Calculated properties

formula & space group & functional & bulk modulus B$_0$ [GPa] \\
\hline
Cu$_2$TlAlS$_4$ & I$\bar{4}$ & SevenNet-l3i5 (machine-learned potential) & 69 \\